Simulation summary

Formula & Space group & Method & Result \\
\hline
Au3 Ca2 Sn4 Zn1 & P-4m2, tetragonal & r2SCAN meta-GGA & field gradient Vzz (Ca) 1.24 ×10²¹ V/m²; field gradient's asymmetry (Ca) 0.02; quadrupole coupling size (Ca) 1.22 MHz; highest NQR line (Ca) 0.262 MHz; field gradient Vzz (Zn) -3.05 ×10²¹ V/m²; field gradient's asymmetry (Zn) 0.00 \\
Cr1 Ir1 Ti2 & P4/mmm, tetragonal & r2SCAN meta-GGA & mean Bader charge (Ti) 1.27 e; mean Bader charge (Cr) -0.78 e; mean Bader charge (Ir) -1.75 e \\